DFT results

Formula & Symmetry & System & Method & Result \\
\hline
Y$_2$TaNbO$_8$ & P2, no. 3 & +3% strain along [010], no Poisson relaxation & RPBE & computed bandgap energy 3.60 eV \\
altaite (PbTe) & - & (001) in-plane biaxial strain of -1% & PBEsol & E(ε) − E(0) 2.861 meV/atom; average in-plane normal stress (+ tensile, − compressive) -1.394 GPa \\